MnP-type PtSi (reactions: hydrogen oxygen reduction, pH: 0) was studied in RPBE, where its RPBE limiting potential for the hydrogen evolution reaction equals -0.38 V, its limiting potential of oxygen's reduction to water in RPBE equals -1.02 V, its RPBE-calculated *H binding free energy ΔG(*H) equals -0.38 eV and its limiting potential of hydrogen evolution less that of oxygen's reduction to water in RPBE equals 0.64 V.